DFT results

Within r²SCAN, PdPtZn (space group Cm) is found to have a DOS at the Fermi level (SOC included) of 0.43 per eV per atom. Within r²SCAN, VNi6Pt (space group P-6m2) is found to have a DOS at the Fermi level (SOC included) of 1.05 per eV per atom and a cohesive energy including spin-orbit coupling of 4.73 eV per atom. IrPtSi4 (space group I41/amd) was studied in r²SCAN, where its DOS at the Fermi level (SOC included) equals 0.20 per eV per atom and its cohesive energy including spin-orbit coupling equals 5.55 eV per atom. Au₂InLaSn (space group P4/nmm) was studied in r²SCAN, where its DOS at the Fermi level (SOC included) equals 0.36 per eV per atom. Within r²SCAN, Ga₉HfZr₂ (space group P4/mmm) is found to have a DOS at the Fermi level (SOC included) of 0.37 per eV per atom. Within r²SCAN, NpSi (space group Pnma) is found to have a DOS at the Fermi level (SOC included) of 0.70 per eV per atom. Au₅Zn (space group C2/m) was studied in r²SCAN, where its DOS at the Fermi level (SOC included) equals 0.28 per eV per atom. Ag₂CuSn (space group F-43m) was studied in r²SCAN, where its DOS at the Fermi level (SOC included) equals 0.22 per eV per atom. Within r²SCAN, CuIrPt₆ (space group I4/mmm) is found to have a DOS at the Fermi level (SOC included) of 0.92 per eV per atom and a cohesive energy including spin-orbit coupling of 5.16 eV per atom. Within r²SCAN+rVV10, BiScSe₂ (space group R-3m) is found to have a DOS at the Fermi level (SOC included) of 0.18 per eV per atom. Within r²SCAN, Pt₃Si (space group P2₁/m) is found to have a DOS at the Fermi level (SOC included) of 0.35 per eV per atom and a cohesive energy including spin-orbit coupling of 5.46 eV per atom. Ba₂NRhSb (space group P4/mmm) was studied in r²SCAN+rVV10, where its DOS at the Fermi level (SOC included) equals 0.36 per eV per atom. Within r²SCAN, Hf₃TiV₈ (space group Cm) is found to have a DOS at the Fermi level (SOC included) of 1.45 per eV per atom and a cohesive energy including spin-orbit coupling of 4.93 eV per atom. Within r²SCAN, AuPdZn₆ (space group P4/mmm) is found to have a DOS at the Fermi level (SOC included) of 0.22 per eV per atom. CuTc₂U (space group P4/mmm) was studied in r²SCAN, where its DOS at the Fermi level (SOC included) equals 0.84 per eV per atom. B₄Ca₂Ir₂Rh₃ (space group Fmmm) was studied in r²SCAN, where its DOS at the Fermi level (SOC included) equals 0.38 per eV per atom and its cohesive energy including spin-orbit coupling equals 5.89 eV per atom. Within r²SCAN, FeRuTaTi (space group P4mm) is found to have a DOS at the Fermi level (SOC included) of 0.54 per eV per atom and a cohesive energy including spin-orbit coupling of 6.12 eV per atom. AlHf₃Pd₁₂ (space group P4/mmm) was studied in r²SCAN, where its DOS at the Fermi level (SOC included) equals 0.11 per eV per atom. Within r²SCAN, NdRhSn (space group P-62m) is found to have a DOS at the Fermi level (SOC included) of 0.78 per eV per atom. Within r²SCAN, Cu3Au-type Ir₃Nb is found to have a DOS at the Fermi level (SOC included) of 0.32 per eV per atom and a cohesive energy including spin-orbit coupling of 7.05 eV per atom. Within r²SCAN+rVV10, MgRb₂Te₄U (space group P2/m) is found to have a DOS at the Fermi level (SOC included) of 0.30 per eV per atom. Within r²SCAN, In₂IrMg₄Ni (space group P-6m2) is found to have a DOS at the Fermi level (SOC included) of 0.55 per eV per atom. Within r²SCAN, high-temperature Ir₂LaSi₂ is found to have a DOS at the Fermi level (SOC included) of 0.47 per eV per atom and a cohesive energy including spin-orbit coupling of 6.28 eV per atom. Within r²SCAN, Mg14GaBi (space group Amm2) is found to have a DOS at the Fermi level (SOC included) of 0.34 per eV per atom. FeRhSn₄ (space group I422) was studied in r²SCAN, where its DOS at the Fermi level (SOC included) equals 0.53 per eV per atom. Within r²SCAN+U, Ni₂O₈PaTe (space group Cmmm) is found to have a DOS at the Fermi level (SOC included) of 0.24 per eV per atom. AsB₂Hf₂Ru₅ (space group P4/mbm) was studied in r²SCAN, where its DOS at the Fermi level (SOC included) equals 0.30 per eV per atom. Within r²SCAN+rVV10, Ga₂La₂Te (space group R-3m) is found to have a DOS at the Fermi level (SOC included) of 0.26 per eV per atom. Within r²SCAN, CuHf₅Mn₄ (space group P4/mmm) is found to have a DOS at the Fermi level (SOC included) of 0.85 per eV per atom and a cohesive energy including spin-orbit coupling of 4.74 eV per atom. Within r²SCAN, Hf2Co2Ir2InAl (space group P-4m2) is found to have a DOS at the Fermi level (SOC included) of 0.28 per eV per atom. Within r²SCAN+rVV10, I₂PRa₃ (space group C2/m) is found to have a DOS at the Fermi level (SOC included) of 0.46 per eV per atom. Within r²SCAN, Ca2Au2Al (space group C2/m) is found to have a DOS at the Fermi level (SOC included) of 0.58 per eV per atom.